## bare Ru(0001), reaction [C5H6O2]H* + HfCp(OMe)3 → [C5H6O2]Hf(C5H5)(OMe)2* + MeOH (HfCp(OMe)3 = (cyclopentadienyl)trimethoxohafnium) at a full inhibitor layer of acetylacetone (enol) (bound by Hacac → C5H7O2* + ½ H2; 2.5 per nm²), 1.57 nm² cell, gas at 10 Pa
transition-state theory on r²SCAN+rVV10 results
remark: not checked against measurements; with estimated vibrations
log10 of the net rate per site in s⁻¹ at 150 °C, ignoring competing reactions: -6.2
log10 of the net rate per site in s⁻¹ at 250 °C, ignoring competing reactions: -6.2
log10 of the net rate per site in s⁻¹ at 350 °C, ignoring competing reactions: -6.1

## amorphous Al2O3 film surface with an areal OH density of 7.2/nm², reaction [C6H6N]* + WCl5 → Cl* + [C6H6N]WCl4 at a full inhibitor layer of aniline (bound by aniline + OH* → C6H6N* + H2O; 4.5 per nm²), less one molecule per cell,, 1.11 nm² cell, gas at 10 Pa
transition-state theory on r²SCAN+rVV10 results
remark: not checked against measurements; one patch of a glass that a learned potential made; the slab has a lower form; with estimated vibrations
log10 of the net rate per site in s⁻¹ at 250 °C, ignoring competing reactions: -1.5
log10 of the net rate per site in s⁻¹ at 400 °C, ignoring competing reactions: -1.7
log10 of the net rate per site in s⁻¹ at 550 °C, ignoring competing reactions: -1.7

## amorphous Si3N4 with 4.3 NH2 and 4.3 NH per nm², carrying the product of N-H* + Ru(EtCp)(dmpd) → N-Ru(EtCp)* + Hdmpd, reaction Ru(EtCp)* + H2 → RuH(EtCp)* + H* (with that H on an atom that held the fragment), 1.16 nm² cell, gas at 10 Pa
transition-state theory on ωB97M-V//r²SCAN+rVV10 results
remark: not checked against measurements; a higher saddle may lie on the way; an unconfirmed saddle; from a constrained structure, not a true saddle; includes a rearrangement of the surface; its edge-sharing tetrahedra may be unusually reactive; one patch of a glass that a learned potential made; the precursor's own reaction is doubtful; the product can fall back, so it assumes a further step that takes 1 s; the reference surface relaxed to a lower form; the slab has a lower form
log10 of the net rate per site in s⁻¹ at 150 °C, ignoring competing reactions: -7.5
log10 of the net rate per site in s⁻¹ at 250 °C, ignoring competing reactions: -8.1
log10 of the net rate per site in s⁻¹ at 350 °C, ignoring competing reactions: -8.6
log10 of the net rate per site in s⁻¹ at 450 °C, ignoring competing reactions: -8.9

## bare Mo(110), reaction CHO2* → CHO* + O* at a full inhibitor layer of HCOOH (bound by HCOOH → CHO2* + ½ H2; 7.2 per nm²), 1.54 nm² cell
transition-state theory on r²SCAN+rVV10 results
remark: this method missed its lab check on layers' densities and losses; the product can fall back, so it assumes a further step that takes 1 s; the products may lie far above their lowest places; with estimated vibrations
log10 of the net rate per site in s⁻¹ at 150 °C, ignoring competing reactions: -18.4
log10 of the net rate per site in s⁻¹ at 250 °C, ignoring competing reactions: -14.9
log10 of the net rate per site in s⁻¹ at 350 °C, ignoring competing reactions: -12.6
log10 of the net rate per site in s⁻¹ at 450 °C, ignoring competing reactions: -10.9

## bare TiN(100), reaction HexSH → C6H13S* + H* (by S-H scission, with the H going to the surface's N; HexSH = hexanethiol), 1.16 nm² cell, gas at 10 Pa
transition-state theory on optB88-vdW//r²SCAN+rVV10 results
remark: r2SCAN+rVV10 missed its lab check on sticking probabilities; crowded by its periodic images; the product can fall back, so it assumes a further step that takes 1 s
log10 of the net rate per site in s⁻¹ at 150 °C, ignoring competing reactions: -0.6
log10 of the net rate per site in s⁻¹ at 250 °C, ignoring competing reactions: -2.8
log10 of the net rate per site in s⁻¹ at 350 °C, ignoring competing reactions: -4.7
log10 of the net rate per site in s⁻¹ at 450 °C, ignoring competing reactions: -6.1

## amorphous SiO2 film surface with an areal OH density of 4.1/nm², reaction C4H11O2Si* + H* → C4H10 + H2O2Si* at a full inhibitor layer of butyltrihydroxysilane (bound by Si(nBu)(OH)3 + H* → SiC4H11O2* + H2O; 2.8 per nm²), 1.45 nm² cell
transition-state theory on r²SCAN+rVV10 results
remark: this method missed its lab check on layers' densities and losses; a higher saddle may lie on the way; one patch of a glass that a learned potential made; the slab has a lower form; with estimated vibrations
log10 of the net rate per site in s⁻¹ at 150 °C, ignoring competing reactions: -15.3
log10 of the net rate per site in s⁻¹ at 250 °C, ignoring competing reactions: -9.9
log10 of the net rate per site in s⁻¹ at 350 °C, ignoring competing reactions: -6.2
log10 of the net rate per site in s⁻¹ at 450 °C, ignoring competing reactions: -3.6

## amorphous InGaZnO4 film surface with an areal OH density of 6.9/nm², reaction Mo(CO)6 → Mo(CO)5* + CO, 1.16 nm² cell, gas at 10 Pa
transition-state theory on HSE06-D3(BJ)//r²SCAN+rVV10 results
remark: r2SCAN+rVV10 missed its lab check on sticking probabilities; one patch of a glass that a learned potential made; the slab has a lower form
log10 of the net rate per site in s⁻¹ at 150 °C, ignoring competing reactions: -4.9
log10 of the net rate per site in s⁻¹ at 250 °C, ignoring competing reactions: -4.0
log10 of the net rate per site in s⁻¹ at 350 °C, ignoring competing reactions: -3.4
log10 of the net rate per site in s⁻¹ at 450 °C, ignoring competing reactions: -2.9

## amorphous Si2N2O substrate exposing 1.7 NH2, 3.4 OH and 3.4 NH sites per square nanometer, reaction OH* + BuSH → SBu* + H2O (BuSH = butanethiol), 1.18 nm² cell, gas at 10 Pa
transition-state theory on ωB97M-V//r²SCAN+rVV10 results
remark: r2SCAN+rVV10 missed its lab check on sticking probabilities; its edge-sharing tetrahedra may be unusually reactive; one patch of a glass that a learned potential made; the slab has a lower form; with estimated vibrations
log10 of the net rate per site in s⁻¹ at 150 °C, ignoring competing reactions: -13.5
log10 of the net rate per site in s⁻¹ at 250 °C, ignoring competing reactions: -11.2
log10 of the net rate per site in s⁻¹ at 350 °C, ignoring competing reactions: -9.6
log10 of the net rate per site in s⁻¹ at 450 °C, ignoring competing reactions: -8.5

## amorphous HfO2 with 6.7 OH per nm², reaction O-[C3H9Si]* + Hf(OtBu)4 → O-Hf(OtBu)3* + [C3H9Si]OtBu (Hf(OtBu)4 = tetrakis(tert-butoxo)hafnium) at a full inhibitor layer of (dimethylamino)trimethylsilane (bound by SiMe3(NMe2) + H* → SiC3H9* + C2H7N; 2.5 per nm²), 1.19 nm² cell, gas at 10 Pa
transition-state theory on HSE06-D3(BJ)//r²SCAN+rVV10 results
remark: not checked against measurements; crowded by its periodic images; one patch of a glass that a learned potential made; with estimated vibrations
log10 of the net rate per site in s⁻¹ at 150 °C, ignoring competing reactions: -22.8
log10 of the net rate per site in s⁻¹ at 250 °C, ignoring competing reactions: -20.0
log10 of the net rate per site in s⁻¹ at 350 °C, ignoring competing reactions: -18.1

## clean copper (111) surface, reaction MoCl5 → MoCl5* (between the inhibitors) at a full inhibitor layer of butanethiol (bound by BuSH → C4H9S* + ½ H2; 6.1 per nm²), less one molecule per cell,, 1.48 nm² cell, gas at 10 Pa
transition-state theory on optB88-vdW//r²SCAN+rVV10 results
remark: not checked against measurements; each molecule is taken to wait as the bound ion; from a constrained structure, not a true saddle; the adsorbed precursor is ionized, so this holds only at about one per cell; the product can fall back, so it assumes a further step that takes 1 s; the top may be a constrained point on the way into the layer; with estimated vibrations
log10 of the net rate per site in s⁻¹ at 250 °C, ignoring competing reactions: -3.9
log10 of the net rate per site in s⁻¹ at 400 °C, ignoring competing reactions: -4.6
log10 of the net rate per site in s⁻¹ at 550 °C, ignoring competing reactions: -6.2

## amorphous Ta2O5 with 4.7 OH per nm², reaction MoO2Br2 → MoO2Br* + Br*, 1.27 nm² cell, gas at 10 Pa
transition-state theory on optB88-vdW//r²SCAN+rVV10 results
remark: r2SCAN+rVV10 missed its lab check on sticking probabilities; a higher saddle may lie on the way; includes a surface proton's move; one patch of a glass that a learned potential made; other bonds change too; the product can fall back, so it assumes a further step that takes 1 s; the saddle may be that of another motion; the slab has a lower form; with estimated vibrations
log10 of the net rate per site in s⁻¹ at 150 °C, ignoring competing reactions: 4.2
log10 of the net rate per site in s⁻¹ at 250 °C, ignoring competing reactions: 3.9
log10 of the net rate per site in s⁻¹ at 350 °C, ignoring competing reactions: 1.3
log10 of the net rate per site in s⁻¹ at 450 °C, ignoring competing reactions: -0.9

## clean tungsten (110) surface, reaction Hf(NEtMe)4 → C12H31HfN4* + H* (by C-H scission; Hf(NEtMe)4 = tetrakis(ethylmethylamido)hafnium) at a full inhibitor layer of acetylacetone (enol) (bound by Hacac → C5H7O2* + ½ H2; 2.7 per nm²), less one molecule per cell,, 1.48 nm² cell, gas at 10 Pa
transition-state theory on rev-vdW-DF2//r²SCAN+rVV10 results
remark: not checked against measurements; an unconfirmed saddle; assumes that the H is carried off; other bonds change too; with estimated vibrations
log10 of the net rate per site in s⁻¹ at 150 °C, ignoring competing reactions: -2.9
log10 of the net rate per site in s⁻¹ at 250 °C, ignoring competing reactions: -3.7
log10 of the net rate per site in s⁻¹ at 350 °C, ignoring competing reactions: -4.3

## hydroxylated monoclinic ZrO2(-111) with 4.5 bridging OH nm⁻², reaction O-[C4H12NSi]* + Zr(NMe2)4 → O-Zr(NMe2)3* + [C4H12NSi]NMe2* (Zr(NMe2)4 = tetrakis(dimethylamido)zirconium) at a full inhibitor layer of bis(dimethylamino)dimethylsilane (bound by SiMe2(NMe2)2 + H* → SiC4H12N* + C2H7N; 2.3 per nm²), less one molecule per cell,, 1.33 nm² cell, gas at 10 Pa
transition-state theory on ωB97M-V//r²SCAN+rVV10 results
remark: not checked against measurements; an unconfirmed saddle; other bonds change too; the product can fall back, so it assumes a further step that takes 1 s; with estimated vibrations
log10 of the net rate per site in s⁻¹ at 150 °C, ignoring competing reactions: -35.8
log10 of the net rate per site in s⁻¹ at 250 °C, ignoring competing reactions: -26.6
log10 of the net rate per site in s⁻¹ at 350 °C, ignoring competing reactions: -23.7

## 4H-SiC(0001) with 1 ML of OH (one atop each surface Si), reaction O-H* + MoF6 → O-MoF5* + HF, 0.98 nm² cell, gas at 10 Pa
transition-state theory on optB88-vdW//r²SCAN+rVV10 results
remark: r2SCAN+rVV10 missed its lab check on sticking probabilities; a higher saddle may lie on the way; an electron probably moves on adsorption; on the hexagonally stacked one of this polytype's two terraces
log10 of the net rate per site in s⁻¹ at 150 °C, ignoring competing reactions: -0.7
log10 of the net rate per site in s⁻¹ at 250 °C, ignoring competing reactions: -0.8
log10 of the net rate per site in s⁻¹ at 350 °C, ignoring competing reactions: -0.8
log10 of the net rate per site in s⁻¹ at 450 °C, ignoring competing reactions: -0.8

## Cu2O(100) with a bridging OH density of 5.6 nm⁻², as a model of the native oxide on Cu, reaction O-H* + Mo(NtBu)2(NMe2)2 → O-Mo(NtBu)2(NMe2)* + HNMe2 (Mo(NtBu)2(NMe2)2 = bis(tert-butylimido)bis(dimethylamido)molybdenum), 1.43 nm² cell, gas at 10 Pa
transition-state theory on optB88-vdW//r²SCAN+rVV10 results
remark: r2SCAN+rVV10 missed its lab check on sticking probabilities
log10 of the net rate per site in s⁻¹ at 150 °C, ignoring competing reactions: 4.1
log10 of the net rate per site in s⁻¹ at 250 °C, ignoring competing reactions: 3.2
log10 of the net rate per site in s⁻¹ at 350 °C, ignoring competing reactions: 1.7
log10 of the net rate per site in s⁻¹ at 450 °C, ignoring competing reactions: 0.7

## Si0.5Ge0.5(100)-(2×1):H (1 H per dimer atom), reaction Ge-H* + PH3 → Ge-PH2* + H2, 1.22 nm² cell, gas at 10 Pa
transition-state theory on HSE06-D3(BJ)//r²SCAN+rVV10 results
remark: r2SCAN+rVV10 missed its lab check on sticking probabilities; one random arrangement of the alloy; with estimated vibrations
log10 of the net rate per site in s⁻¹ at 150 °C, ignoring competing reactions: -20.9
log10 of the net rate per site in s⁻¹ at 250 °C, ignoring competing reactions: -16.7
log10 of the net rate per site in s⁻¹ at 350 °C, ignoring competing reactions: -13.8
log10 of the net rate per site in s⁻¹ at 450 °C, ignoring competing reactions: -11.7